r²SCAN+rVV10 predicts that Cu5 cluster on H-terminated Si(111) (one H per top Si atom) (lowest-lying isomer found, unreacted with the support) (remark: this method missed its lab check; an atom lies within the surface; includes the cost of raising sunken adatoms to the surface; includes a change of depth between the clusters; a larger cell may hold a lower, longer shape; rests on an intact structure that is metastable against reacting with the surface) has an energy cost of splitting off one atom as an isolated adatom of 0.56 eV.